* ordered SrPd2Ga1.5Al0.5 (P-4m2, tetragonal): DFT (r2SCAN) mean Bader atomic volume of strontium 18.4 Å³, mean Bader atomic volume of palladium 24.9 Å³, mean Bader atomic volume of gallium 17.2 Å³, mean Bader atomic volume of aluminum 11.5 Å³
* V13Mo3 (Amm2, orthorhombic): DFT (r2SCAN) mean Bader atomic volume of vanadium 12.6 Å³, mean Bader atomic volume of molybdenum 18.2 Å³
* Y2Pt4ZnSn3 (P-4m2): DFT (r2SCAN) mean Bader atomic volume of yttrium 16.8 Å³, mean Bader atomic volume of platinum 25.3 Å³, mean Bader atomic volume of zinc 14.1 Å³, mean Bader atomic volume of tin 19.6 Å³
* KZn4Sb3O12 (R3): DFT (r2SCAN) mean Bader atomic volume of potassium 18.1 Å³, mean Bader atomic volume of zinc 10.2 Å³, mean Bader atomic volume of antimony 9.1 Å³, mean Bader atomic volume of oxygen 13.7 Å³
* RbHoTe2 (R-3m, rhombohedral): r2SCAN+rVV10 mean Bader atomic volume of rubidium 29.5 Å³, mean Bader atomic volume of holmium 17.6 Å³, mean Bader atomic volume of tellurium 49.0 Å³
* indium sulfide (Fddd, orthorhombic): DFT (r2SCAN) mean Bader atomic volume of indium 15.2 Å³, mean Bader atomic volume of sulfur 28.2 Å³
* Cs3Sr2Br5Cl2 (I4/mmm, tetragonal): r2SCAN+rVV10 mean Bader atomic volume of cesium 42.9 Å³, mean Bader atomic volume of strontium 18.2 Å³, mean Bader atomic volume of bromine 43.8 Å³, mean Bader atomic volume of chlorine 42.8 Å³
* Li2VO2F (C2/m): r2SCAN+U mean Bader atomic volume of lithium 2.9 Å³, mean Bader atomic volume of vanadium 7.6 Å³, mean Bader atomic volume of oxygen 12.4 Å³, mean Bader atomic volume of fluorine 13.9 Å³
* PTeSe3 (P21/c): r2SCAN+rVV10 mean Bader atomic volume of phosphorus 15.0 Å³, mean Bader atomic volume of tellurium 34.3 Å³, mean Bader atomic volume of selenium 32.2 Å³
* Zr6PdPt (I4/mmm, tetragonal): DFT (r2SCAN) mean Bader atomic volume of zirconium 19.5 Å³, mean Bader atomic volume of palladium 22.5 Å³, mean Bader atomic volume of platinum 26.1 Å³
* Hf2Rh2Au (P4/mbm, tetragonal): DFT (r2SCAN) mean Bader atomic volume of hafnium 13.0 Å³, mean Bader atomic volume of rhodium 19.7 Å³, mean Bader atomic volume of gold 22.6 Å³
* HfNiCu4 (F-43m): DFT (r2SCAN) mean Bader atomic volume of hafnium 13.3 Å³, mean Bader atomic volume of nickel 14.2 Å³, mean Bader atomic volume of copper 12.3 Å³
* RbSbP2S6 (P21): r2SCAN+rVV10 mean Bader atomic volume of rubidium 27.2 Å³, mean Bader atomic volume of antimony 22.1 Å³, mean Bader atomic volume of phosphorus 11.0 Å³, mean Bader atomic volume of sulfur 30.4 Å³
* Tl2Ag2GeTe4 (Fmm2, orthorhombic): r2SCAN+rVV10 mean Bader atomic volume of thallium 29.5 Å³, mean Bader atomic volume of silver 21.2 Å³, mean Bader atomic volume of germanium 19.2 Å³, mean Bader atomic volume of tellurium 36.5 Å³
* Ca3InBi2N (Immm): r2SCAN+rVV10 mean Bader atomic volume of calcium 14.4 Å³, mean Bader atomic volume of indium 20.6 Å³, mean Bader atomic volume of bismuth 49.2 Å³, mean Bader atomic volume of nitrogen 15.9 Å³
* CrRu3Ga2 (P4/mmm, tetragonal): DFT (r2SCAN) mean Bader atomic volume of chromium 9.6 Å³, mean Bader atomic volume of ruthenium 16.3 Å³, mean Bader atomic volume of gallium 10.8 Å³
* CsH4F5 (I41/a): DFT (r2SCAN) mean Bader atomic volume of cesium 36.1 Å³, mean Bader atomic volume of hydrogen 1.0 Å³, mean Bader atomic volume of fluorine 19.0 Å³
* magnesium pyrosulfate (P-1, triclinic): DFT (r2SCAN) mean Bader atomic volume of magnesium 4.6 Å³, mean Bader atomic volume of sulfur 3.6 Å³, mean Bader atomic volume of oxygen 16.2 Å³
* V5O12 (P21/c): r2SCAN+U mean Bader atomic volume of vanadium 7.3 Å³, mean Bader atomic volume of oxygen 16.7 Å³
* Rb2ZnSnBr6 (R-3, rhombohedral): r2SCAN+rVV10 mean Bader atomic volume of rubidium 30.2 Å³, mean Bader atomic volume of zinc 11.6 Å³, mean Bader atomic volume of tin 22.1 Å³, mean Bader atomic volume of bromine 38.2 Å³
* YGa (Cmcm, orthorhombic): DFT (r2SCAN) mean Bader atomic volume of yttrium 18.0 Å³, mean Bader atomic volume of gallium 29.8 Å³
* YZrRu (P-62m, hexagonal): DFT (r2SCAN) mean Bader atomic volume of yttrium 16.4 Å³, mean Bader atomic volume of zirconium 17.8 Å³, mean Bader atomic volume of ruthenium 31.6 Å³
* ScZrTe4 (P2/m, monoclinic): r2SCAN+rVV10 mean Bader atomic volume of scandium 11.5 Å³, mean Bader atomic volume of zirconium 15.0 Å³, mean Bader atomic volume of tellurium 39.2 Å³
* La5As4S (Immm, orthorhombic): r2SCAN+rVV10 mean Bader atomic volume of lanthanum 22.9 Å³, mean Bader atomic volume of arsenic 35.1 Å³, mean Bader atomic volume of sulfur 30.8 Å³
* CaNb(PO4)2 (C2/m): DFT (r2SCAN) mean Bader atomic volume of calcium 12.6 Å³, mean Bader atomic volume of niobium 10.5 Å³, mean Bader atomic volume of phosphorus 2.8 Å³, mean Bader atomic volume of oxygen 15.6 Å³
* CaAgScSe3 (P21/m, monoclinic): DFT (r2SCAN) mean Bader atomic volume of silver 18.8 Å³, mean Bader atomic volume of calcium 14.4 Å³, mean Bader atomic volume of scandium 10.9 Å³, mean Bader atomic volume of selenium 31.3 Å³
* SrCaGa2 (Cmcm): DFT (r2SCAN) mean Bader atomic volume of strontium 24.0 Å³, mean Bader atomic volume of calcium 16.4 Å³, mean Bader atomic volume of gallium 37.8 Å³
* Ba2IrO4 (P4/mmm): DFT (r2SCAN) mean Bader atomic volume of barium 24.3 Å³, mean Bader atomic volume of iridium 16.9 Å³, mean Bader atomic volume of oxygen 15.7 Å³
* Ag2BiF5 (Pnma): DFT (r2SCAN) mean Bader atomic volume of silver 17.7 Å³, mean Bader atomic volume of bismuth 15.8 Å³, mean Bader atomic volume of fluorine 12.6 Å³
* NaCd2OsO6 (P21/c, monoclinic): DFT (r2SCAN) mean Bader atomic volume of sodium 7.8 Å³, mean Bader atomic volume of cadmium 14.8 Å³, mean Bader atomic volume of osmium 9.2 Å³, mean Bader atomic volume of oxygen 13.0 Å³
* Hf2AuP (R-3m, rhombohedral): DFT (r2SCAN) mean Bader atomic volume of hafnium 13.9 Å³, mean Bader atomic volume of gold 27.7 Å³, mean Bader atomic volume of phosphorus 21.8 Å³
* NbFeAs (Pnma, orthorhombic): DFT (r2SCAN) mean Bader atomic volume of niobium 14.5 Å³, mean Bader atomic volume of iron 11.7 Å³, mean Bader atomic volume of arsenic 17.8 Å³